Q: What does PBEsol give for Ga2AlN2As (Cm)?
A: The polycrystalline shear wave velocity is 3.617 km s⁻¹ and the Θ$_{D}$ (elastic) is 496.5 K.

Q: What does PBEsol+U give for trigonal Zn$_{4}$BeMgTe$_{6}$ (P3m1, #156)?
A: The orientationally averaged effective hole mass (harmonic average) is 0.323 mₑ.